Calculated properties

At the PBEsol on HSE06 geometries level, a S–C defect pair (S_Si–Cᵢ) in diamond cubic elemental silicon (Fd3̄m, no. 227) (charge +1, spin 1/2, about Cs symmetry, nucleus: Si with 4 Si at 2.34 to 2.36 Å, 3.37 Å from the atom with the most spin, mean of 2 alike) (remark: another electronic state than HSE06's) shows a ∫(ρ↑ − ρ↓) dV over the atom's Voronoi cell of 0.016 electrons.